Computed values

V₆Na₃N₁₁ (P4bm), -3% uniaxial strain parallel to [100] | DFT (PBEsol) | mh* (harmonic average over directions) 1.658 mₑ | ΔE vs. the undeformed cell 2.771 meV per atom | uniaxial stress (+ tensile, − compressive) -2.080 GPa
AlFeBi₂O₆ (Pmm2), (001) biaxial strain, ε∥ = +2%, ε⊥ = 0 | rev-vdW-DF2 (remark: not the ground state; doubtful) | mh* (harmonic average over directions) 3.171 mₑ